Simulation summary

Q: What does DFT (r2SCAN) give for MnFeCo₂Ni₆ (Pm, monoclinic)?
A: The calculated band gap is 0.00 eV.

Q: What does TASK give for RbAlSi (P-6m2)?
A: The calculated band gap is 0.94 eV.

Task: estimate the DFT (r2SCAN) result for HfNbMo₂C₄ (Cmmm, orthorhombic).
Answer: volume 11.0 Å³/atom

Q: What does hybrid DFT (HSE06) give for Zr₄AgAl₃ (I4/mmm, tetragonal)?
A: The bulk modulus is 107 GPa.

Task: estimate the DFT (PBEsol) result for Hg₄SSe₃ (P4̄m2, tetragonal).
Answer: bulk modulus 54 GPa

Task: estimate the r2SCAN+rVV10 result for NbWSe₄ (Cm, monoclinic) (in the unit cell of NbWTe₄).
Answer: mean distance to the nearest neighbour 2.574 Å and mean distance from the Se site to its 3 nearest neighbours 2.635 Å

Task: estimate the r2SCAN+rVV10 result for Mg₂Hg₂ZnS₅ (R3m, rhombohedral) ((112̄0) biaxial strain, ε = -2.25%).
Answer: energy relative to the unstrained cell 6.624 meV/atom and mean in-plane stress, positive in tension -1.999 GPa

Task: estimate the DFT (r2SCAN) result for Ba₃P₂Se₈ (R3̄m, rhombohedral).
Answer: lowest optical phonon at the zone centre (negative if imaginary) -36.85 cm⁻¹

Q: What does HISS give for Ag₃BiS₄ (I4̄2m, tetragonal) (remark: doubtful)?
A: The calculated band gap is 0.81 eV.

Q: What does DFT (PBEsol) give for Cu₃BiTe₄ (I4/mmm, tetragonal)?
A: The volume is 23.4 Å³/atom.

Task: estimate the r2SCAN+rVV10 result for Li2Ag2TiS4 (C222).
Answer: calculated smallest direct gap 2.151 eV

Q: What does DFT (r2SCAN) give for Si4C3Ge (Pmm2) (+2% biaxial strain in the (001) plane)?
A: The lattice constant a is 3.185 Å, the lattice constant b is 6.884 Å, the lattice constant c is 4.601 Å, the density is 3.638 g/cm³, the mean distance to the nearest neighbour is 1.975 Å and the shortest distance from Ge to its first shell of neighbours is 2.316 Å.

Task: estimate the MACE-MPA-0 (machine-learned potential) result for HfTiNb6 (Cmmm).
Answer: shear modulus (Hill average) 9.74 GPa, Young's modulus (Hill average) 28.52 GPa, Poisson's ratio (Hill average) 0.464, longitudinal speed of sound in a polycrystal 4.090 km/s, transverse speed of sound in a polycrystal 1.054 km/s and elastic Debye temperature 135.3 K

Q: What does rSCAN give for Sc₂InGaN₄ (P3m1, trigonal) (+1.6% [0001] uniaxial strain, lateral dimensions fixed)?
A: The calculated band gap is 1.66 eV.

Task: estimate the DFT-LDA result for ScZn₂In (P4/mmm, tetragonal).
Answer: energy of formation -0.34 eV/atom

Task: estimate the PET-OMAD-S (machine-learned potential) result for YPd₂Sn (Fm3̄m, cubic) (under 5 GPa pressure) (remark: without LO-TO splitting).
Answer: top optical phonon 188 cm-1